{"compound": "antipolar orthorhombic ZrO2 (Pbca) with 12.5% of the cations replaced by V and 6.25% of the anions by N", "system": "σ = 0, single SQS configuration, Zr28V4O60N4", "method": "r²SCAN+rVV10", "effective CN of V": 3.5, "mean V bond length [angstrom]": 1.841, "effective CN of Zr": 6.8, "mean Zr bond length [angstrom]": 2.144, "effective CN of O": 3.4, "mean O bond length [angstrom]": 2.132}
{"compound": "antipolar orthorhombic ZrO2 (Pbca) with 3.12% of the cations replaced by V and 1.56% of the anions by N", "system": "σ = 0, single SQS configuration, Zr31VO63N", "method": "r²SCAN+rVV10", "effective CN of V": 3.4, "mean V bond length [angstrom]": 1.847, "effective CN of Zr": 6.8, "mean Zr bond length [angstrom]": 2.148, "effective CN of O": 3.4, "mean O bond length [angstrom]": 2.144}